Simulation summary

[HSE06 with r2SCAN's spin-orbit shift] monolayer MoSSe stacked on monolayer tungsten ditelluride: calculated lower sheet's gap = 1.14 eV, calculated upper sheet's gap = 1.94 eV
[HSE06 with r2SCAN's spin-orbit shift] monolayer Mo₀.₅W₀.₅S₂ stacked on monolayer tungsten sulfoselenide: calculated lower sheet's gap = 1.90 eV, calculated upper sheet's gap = 2.05 eV
[HSE06 with r2SCAN's spin-orbit shift] monolayer tin monosulfide stacked on monolayer zirconium nitride iodide: calculated lower sheet's gap = 1.17 eV, calculated upper sheet's gap = 2.13 eV
[HSE06 with r2SCAN's spin-orbit shift] PdS2 on MoSeS: calculated lower sheet's gap = 1.94 eV, calculated upper sheet's gap = 2.21 eV
[HSE06 with r2SCAN's spin-orbit shift] monolayer zirconium nitride iodide stacked on monolayer HfSeS: calculated lower sheet's gap = 1.41 eV, calculated upper sheet's gap = 1.17 eV
[HSE06 with r2SCAN's spin-orbit shift] monolayer calcium hydroxide stacked on monolayer palladium diselenide: calculated lower sheet's gap = 2.25 eV, calculated upper sheet's gap = 5.13 eV
[HSE06 with r2SCAN's spin-orbit shift] monolayer cadmium chloride stacked on monolayer palladium disulfide: calculated lower sheet's gap = 2.21 eV, calculated upper sheet's gap = 5.39 eV
[HSE06 with r2SCAN's spin-orbit shift] monolayer platinum diselenide stacked on monolayer tin diselenide: calculated lower sheet's gap = 1.45 eV, calculated upper sheet's gap = 1.74 eV
[HSE06 with r2SCAN's spin-orbit shift] monolayer bismuth oxyiodide stacked on monolayer molybdenum disulfide: calculated lower sheet's gap = 2.07 eV, calculated upper sheet's gap = 2.01 eV
[HSE06 with r2SCAN's spin-orbit shift] BiOCl on PtO2: calculated lower sheet's gap = 3.43 eV, calculated upper sheet's gap = 3.51 eV
[HSE06 with r2SCAN's spin-orbit shift] monolayer ZrSSe stacked on monolayer bismuth tellurobromide: calculated lower sheet's gap = 1.41 eV, calculated upper sheet's gap = 1.38 eV
[HSE06 with r2SCAN's spin-orbit shift] SbI3 on antimonene: calculated lower sheet's gap = 1.47 eV, calculated upper sheet's gap = 2.42 eV
[HSE06 with r2SCAN's spin-orbit shift] WSe2 on Mo0.75W0.25Te2: calculated lower sheet's gap = 1.33 eV, calculated upper sheet's gap = 1.72 eV
[HSE06 with r2SCAN's spin-orbit shift] monolayer boron nitride stacked on monolayer hafnium trisulfide: calculated lower sheet's gap = 1.94 eV, calculated upper sheet's gap = 5.65 eV
[HSE06 with r2SCAN's spin-orbit shift] monolayer tungsten diselenide stacked on monolayer platinum ditelluride: calculated lower sheet's gap = 0.646 eV, calculated upper sheet's gap = 1.72 eV
[HSE06 with r2SCAN's spin-orbit shift] monolayer calcium hydroxide stacked on monolayer molybdenum disulfide: calculated lower sheet's gap = 2.07 eV, calculated upper sheet's gap = 5.13 eV
[HSE06 with r2SCAN's spin-orbit shift] monolayer CdPSe₃ stacked on monolayer bismuth oxybromide: calculated lower sheet's gap = 3.08 eV, calculated upper sheet's gap = 2.37 eV
[HSE06 with r2SCAN's spin-orbit shift] monolayer hafnium diselenide stacked on monolayer tungsten ditelluride (remark: unreliable, as it has next to no gap): calculated lower sheet's gap = 1.14 eV, calculated upper sheet's gap = 1.13 eV
[HSE06 with r2SCAN's spin-orbit shift] monolayer molybdenum trioxide stacked on monolayer bismuth telluroiodide (remark: unreliable, as it has next to no gap): calculated lower sheet's gap = 1.17 eV, calculated upper sheet's gap = 3.04 eV
[HSE06 with r2SCAN's spin-orbit shift] monolayer tin disulfide stacked on monolayer germanium monosulfide: calculated lower sheet's gap = 2.38 eV, calculated upper sheet's gap = 2.46 eV
[HSE06 with r2SCAN's spin-orbit shift] monolayer yttrium oxyiodide stacked on monolayer In2Se3-tet: calculated lower sheet's gap = 1.50 eV, calculated upper sheet's gap = 4.44 eV
[HSE06 with r2SCAN's spin-orbit shift] monolayer WTeS stacked on monolayer WSeTe: calculated lower sheet's gap = 1.49 eV, calculated upper sheet's gap = 1.65 eV
[HSE06 with r2SCAN's spin-orbit shift] AlOCl on HfS2: calculated lower sheet's gap = 2.01 eV, calculated upper sheet's gap = 7.51 eV
[HSE06 with r2SCAN's spin-orbit shift] monolayer bismuth oxychloride stacked on monolayer WSTe (remark: unreliable, as it has next to no gap): calculated lower sheet's gap = 1.65 eV, calculated upper sheet's gap = 3.51 eV
[HSE06 with r2SCAN's spin-orbit shift] monolayer indium oxybromide stacked on monolayer WSi₂N₄: calculated lower sheet's gap = 2.73 eV, calculated upper sheet's gap = 3.65 eV
[HSE06 with r2SCAN's spin-orbit shift] monolayer WSi₂N₄ stacked on monolayer tin monosulfide: calculated lower sheet's gap = 2.13 eV, calculated upper sheet's gap = 2.73 eV
[HSE06 with r2SCAN's spin-orbit shift] monolayer platinum dioxide stacked on monolayer BiITe: calculated lower sheet's gap = 1.17 eV, calculated upper sheet's gap = 3.43 eV
[HSE06 with r2SCAN's spin-orbit shift] monolayer CH stacked on monolayer In2Se3-down: calculated lower sheet's gap = 1.50 eV, calculated upper sheet's gap = 4.32 eV
[HSE06 with r2SCAN's spin-orbit shift] MgI2 on WS2: calculated lower sheet's gap = 2.04 eV, calculated upper sheet's gap = 4.25 eV
[HSE06 with r2SCAN's spin-orbit shift] monolayer tungsten ditelluride stacked on monolayer molybdenum diselenide: calculated lower sheet's gap = 1.79 eV, calculated upper sheet's gap = 1.14 eV
[HSE06 with r2SCAN's spin-orbit shift] monolayer MoSTe stacked on monolayer gallium selenide: calculated lower sheet's gap = 2.98 eV, calculated upper sheet's gap = 1.49 eV
[HSE06 with r2SCAN's spin-orbit shift] monolayer magnesium iodide stacked on monolayer SiH: calculated lower sheet's gap = 2.91 eV, calculated upper sheet's gap = 4.25 eV